gas-phase dissociative electron attachment e⁻ + BH(OMe)2 → BH(OMe)⁻ + OCH3
functional: CCSD(T)//ωB97X-D3(BJ)
remark: not checked against measurements
0 K thermochemical threshold energy: 5.70 eV

gas-phase EI fragmentation pathway CoFCl₂ + e⁻ → CoCl₂ + F⁺ + 2e⁻
functional: ωB97M-V//ωB97X-D3(BJ)
remark: not checked against measurements
0 K thermochemical threshold energy: 20.06 eV

the gas-phase dissociative electron attachment e⁻ + RhOI2 → RhOI⁻ + I
functional: r2SCAN-D4//ωB97X-D3(BJ)
remark: not checked against measurements
0 K thermochemical threshold energy: -0.45 eV

electron-impact ion-pair formation from gas-phase WF₄Cl giving WF₃Cl⁺ and F⁻
functional: ωB97M-V//ωB97X-D3(BJ)
remark: not checked against measurements
0 K thermochemical threshold energy: 10.08 eV

the gas-phase dissociative ionization e⁻ + POCl2 → PCl2 + O⁺ + 2 e⁻
functional: PBE0-D3(BJ)//ωB97X-D3(BJ)
remark: not checked against measurements
0 K thermochemical threshold energy: 18.60 eV

gas-phase dissociative electron attachment e⁻ + MoMeCl5 → MoMeCl4 + Cl⁻
functional: PBE0-D3(BJ)//ωB97X-D3(BJ)
remark: not checked against measurements
0 K thermochemical threshold energy: -2.23 eV

the gas-phase dissociative ionization e⁻ + SiMe2(CF3) → SiMe(CF3) + CH3⁺ + 2 e⁻
functional: ωB97M-V//ωB97X-D3(BJ)
remark: not checked against measurements
0 K thermochemical threshold energy: 12.33 eV

gas-phase EI fragmentation pathway POF₂ + e⁻ → POF + F⁺ + 2e⁻
functional: PBE0-D3(BJ)//ωB97X-D3(BJ)
remark: not checked against measurements
0 K thermochemical threshold energy: 20.75 eV

Cl atom elimination from Sc(SiH₃)Cl₂ upon gas-phase electron capture to leave the Sc(SiH₃)Cl⁻ anion
functional: ωB97M-V//ωB97X-D3(BJ)
remark: not checked against measurements; spin-contaminated
0 K thermochemical threshold energy: 3.65 eV

gas-phase dissociative ionization e⁻ + Sb(vinyl)3 → Sb(vinyl)2 + C2H3⁺ + 2 e⁻
functional: PBE0-D3(BJ)//ωB97X-D3(BJ)
remark: not checked against measurements
0 K thermochemical threshold energy: 11.30 eV

gas-phase dissociative electron attachment e⁻ + NiCl2(SMe2) → NiCl(SMe2) + Cl⁻
functional: PBE0-D3(BJ)//ωB97X-D3(BJ)
remark: not checked against measurements
0 K thermochemical threshold energy: -0.27 eV

ionizing collision of an electron with a free LuS molecule yielding Lu + S⁺ + 2e
functional: r2SCAN-D4//ωB97X-D3(BJ)
remark: not checked against measurements; includes a large, rough spin-orbit shift; an atom's spin-orbit lowering may be too small
0 K thermochemical threshold energy: 15.82 eV

the gas-phase ion-pair formation e⁻ + GaMe2(nPr) → GaMe(nPr)⁺ + CH3⁻ + e⁻
functional: PBE0-D3(BJ)//ωB97X-D3(BJ)
remark: not checked against measurements
0 K thermochemical threshold energy: 8.92 eV

gas-phase EI fragmentation pathway CH₂FCHF + e⁻ → C₂H₃F + F⁺ + 2e⁻, parent molecule: 1,2-difluoroethyl radical
functional: B2GP-PLYP-D3(BJ)//ωB97X-D3(BJ)
remark: not checked against measurements
0 K thermochemical threshold energy: 19.30 eV

gas-phase dissociative ionization e⁻ + HfCpCl3 → HfCl3 + Cp⁺ + 2 e⁻
functional: r2SCAN-D4//ωB97X-D3(BJ)
remark: not checked against measurements
0 K thermochemical threshold energy: 12.50 eV

AsCl₂⁺ + O + 2e⁻ channel in electron ionization of gaseous AsOCl₂
functional: PBE0-D3(BJ)//ωB97X-D3(BJ)
remark: not checked against measurements
0 K thermochemical threshold energy: 11.91 eV